When the potassium oxide K2O (space group Pnma, orthorhombic) is calculated with HSE06+BSE, the BSE refractive index at 589 nm is 1.974.
When ordered Mg0.2Zn0.8Te (space group I-4m2, tetragonal) is calculated with PET-MAD-S 1.6 (machine-learned potential), the bulk elastic modulus is 44 GPa.